HSE06-D3//r²SCAN+rVV10 gives SiH2I2 adsorbed on a bare amorphous InGaZnO4 slab (coverage 0.86 per nm², reacted: split into SiH2I (on O) and I (on Zn), 1 I-Si bond opened) (remark: not checked against measurements; one small patch, and a learned potential made the glass; other products may be lower) an E_ads for reactive adsorption from the gas phase (negative if exothermic) of -3.54 eV.